- 3C-SiC (F-43m), interstitial Mg, charge +2, no free-carrier scattering, 1e20 defects/cm³: r²SCAN + T-matrix and Boltzmann transport (remark: this method missed its lab check on dopants that give free carriers; the defect's scattering is probably a little low) mean phonon-defect scattering rate from the force-constant change alone (2 THz) 0.094 ns⁻¹, mean phonon-defect scattering rate from the force-constant change alone (3 THz) 0.54 ns⁻¹, mean phonon-defect scattering rate from the force-constant change alone (4 THz) 2.0 ns⁻¹, mean phonon-defect scattering rate from the force-constant change alone (6 THz) 12 ns⁻¹, mean phonon-defect scattering rate from the force-constant change alone (8 THz) 68 ns⁻¹, mean phonon-defect scattering rate from the force-constant change alone (12 THz) 200 ns⁻¹